Computed values

[GGA-PBEsol] orthorhombic ordered CdSe₀.₆Te₀.₄ (Imm2), (010) biaxial strain, ε = +0.8%: lowest optical phonon at the zone centre (negative if imaginary) = 29.93 cm⁻¹
[GGA-PBEsol] monoclinic TiNbTa₄C₆ (C2/m): formation energy = -0.75 eV/atom
[DFT-LDA] tetragonal ScPdCuGe₂ (I4̄m2): theoretical band gap = 0.00 eV
[MACE-MPA-0 (machine-learned potential)] Ag10PtAu (Fmmm), -1.5% biaxial strain in the (100) plane: volume = 17.4 Å³/atom
[WC] trigonal Hf₂ZrWN₄ (P3m1): theoretical band gap = 0.00 eV
[rVV10] monoclinic AsOF (P2₁): volume = 16.6 Å³/atom
[r²SCAN] hexagonal Mg₂V₃O₈ (P6₃mc), lattice fixed to that of Mg₂Mo₃O₈: largest spin moment on one atom = 0.874 μB
[HISS] TiRuAl2 (Fm-3m): theoretical band gap = 0.00 eV
[HISS] Rb2V2Br5Cl (Amm2) (remark: not the ground state): volume = 31.1 Å³/atom
[GGA-PBEsol] tetragonal zinc silicon nitride (I4̄2d), at 4.5 GPa: volume = 10.0 Å³/atom
[GGA-PBEsol] tetragonal Ag₃BiS₄ (I4̄2m) (remark: without LO-TO splitting): highest zone-center phonon = 261 cm-1
[PET-MAD-S 1.6 (machine-learned potential)] orthorhombic BaSrCdF₆ (Imm2) (remark: without LO-TO splitting): highest zone-center phonon = 351 cm-1
[HISS] cubic Li₂RhIn (F4̄3m), lattice fixed to that of Li₂AgIn: theoretical band gap = 0.00 eV
[PET-MAD-S 1.6 (machine-learned potential)] V4Pt (R-3m): bulk modulus = 191 GPa
[PET-OMat-S (machine-learned potential)] trigonal Ga₃SbTe₂ (P3̄m1): volume = 25.3 Å³/atom
[GGA-PBEsol] orthorhombic ordered W₀.₅Mo₀.₅Ru (Cmmm) (remark: without LO-TO splitting): highest zone-center phonon = 214 cm-1
[GGA-PBEsol] cubic Pt₃Al (Pm3̄m), (110) biaxial strain, ε = -0.8%: lowest optical phonon at the zone centre (negative if imaginary) = 101.2 cm⁻¹
[GGA-PBEsol] monoclinic YAlN₂ (P2/m): volume = 11.5 Å³/atom
[GGA-PBEsol] chalcopyrite magnesium silicon diphosphide: formation energy = -0.42 eV/atom
[r²SCAN] rhombohedral Ca₃La₂ (R3̄m), at 2 GPa: lowest optical phonon at the zone centre (negative if imaginary) = 28.78 cm⁻¹
[r²SCAN] rhombohedral Zn₃Al₂S₅Se (R3), (0001) biaxial strain, ε = -1.5% (remark: without LO-TO splitting): highest zone-center phonon = 443 cm-1
[TASK] monoclinic Sr₂SnO₂SeS (Cm), (100) biaxial strain, ε = -0.5%: theoretical band gap = 3.27 eV
[WC] cubic Sr₈RuIr₃ (Pm3̄m): density of states within about 0.4 eV of the Fermi level = 0.763 states/eV per atom
[MGGAC] Pt2IBr3 (P1): theoretical band gap = 1.87 eV
[GGA-PBEsol] Hg2Tl4ClF3 (C222) (remark: doubtful: the cell and its end members may not have kept one structure): energy of mixing from HgTl2F2 and HgTl2Cl2 in the I4/mmm structure = 32.42 meV/atom
[PET-MAD-S 1.6 (machine-learned potential)] rhombohedral YZrPSe (R3m): shear modulus (Hill average) = 56.43 GPa, Young's modulus (Hill average) = 140.4 GPa, elastic constant C11 = 149.9 GPa, elastic constant C12 = 43.45 GPa, elastic constant C13 = 67.69 GPa, elastic constant C33 = 172.3 GPa
[r²SCAN] monoclinic PB₃O₆ (C2) (remark: doubtful: two programs disagree under PBEsol): lattice constant a = 7.051 Å, lattice constant b = 4.865 Å
[GGA-PBEsol] orthorhombic Cs₂GeP₂ (Ibam), (100) biaxial strain, ε = -2.4%: energy relative to the unstrained cell = 6.758 meV/atom, mean in-plane stress, positive in tension = -1.386 GPa
[MS-B86bl] Heusler ZrPd2Al (Fm-3m): formation energy = -0.88 eV/atom
[DFT-LDA] AlSn3Cu2 (Fmm2), -3.6% uniaxial strain along [010]: lowest optical phonon at the zone centre (negative if imaginary) = 71.68 cm⁻¹
[GGA-PBEsol] trigonal Al₂BAs₃ (P3m1): theoretical band gap = 0.39 eV
[r2SCAN+D3(BJ)] cubic Ba₂LuBiO₆ (Fm3̄m): volume = 15.4 Å³/atom